First-principles data

KTlO$_{2}$ (No. 166) was studied in SCAN, where its cell volume per atom equals 15.7 Å^3/atom.

Within PBEsol0+SOC, YLu3O8 (Cm) is found to have a calculated band gap E$_{g}$ of 6.52 eV.

Within DFT (r2SCAN), Zn$_{3}$CdC$_{4}$N$_{8}$ (No. 166) is found to have a conduction-band effective mass of 0.66 m_e.

BaMg$_{5}$P$_{4}$ (No. 164) was studied in SG4, where its hole effective mass (harmonic mean over directions) equals 0.286 m_e, its Hill shear modulus equals 33.10 GPa, its aggregate Young's modulus Y (VRH) equals 83.96 GPa, its elastic modulus C$_{11}$ equals 103.6 GPa and its elastic modulus C$_{12}$ equals 49.47 GPa.